isolated Sb adatom at the A step of stepped Pt(111) (square microfacet) / transition-state theory on RPBE with PBEsol's prefactor (remark: the same calculation in r2SCAN+rVV10 missed its lab check on barriers; the prefactor is assumed, and may be tenfold off) / per-path rate constant for interlayer exchange down the step at 25 °C 20000 s⁻¹ / per-path rate constant for interlayer exchange down the step at 100 °C 840000 s⁻¹ / per-path rate constant for interlayer exchange down the step at 250 °C 5.9e+07 s⁻¹ / per-path rate constant for interlayer exchange down the step at 400 °C 6.3e+08 s⁻¹